DFT results

crystal	symmetry	case	functional	remark	result
HfCd(001) surface	P4/nmm	-	r2SCAN meta-GGA	-	work function 3.55 eV
KNa5Ba3O6	P2_1/m	-	PBE0	-	formation energy -1.72 eV per atom
Ag3InF6	P2_1/c	-	r2SCAN+rVV10	-	electrons' distance to the next band at their edge 3.32 eV; holes' least distance to the next band, among the states near their edge 0.00 eV; hole mass in the lightest direction 11.99 mₑ; hole mass in the heaviest direction 41.75 mₑ; distance from the holes' edge to the other spin's 0.00 eV; holes' distance to the next band at their edge 0.08 eV
Y3BO6 (yttrium oxyborate)	Cmc2_1	(111) slab	r2SCAN meta-GGA	-	surface energy 1.07 J/m²
Mg2ZnBeSe4	I-4	-	r2SCAN meta-GGA	-	bulk modulus 60 GPa
Gd10Lu3Sc3O24	R-3	-	HSE06 hybrid DFT	-	calculated least direct gap 5.13 eV; calculated band gap with spin-orbit coupling 5.05 eV
Al24ZrGe4TcO48	P2	-	r2SCAN meta-GGA	the magnetic order is undecided	largest atomic moment 1.67 μB; magnetisation 0.04 T; lead of parallel spins over the best other order 0.0 meV per magnetic atom
HgBeTe2	I-42d	-	r2SCAN+rVV10	-	calculated least direct gap 1.48 eV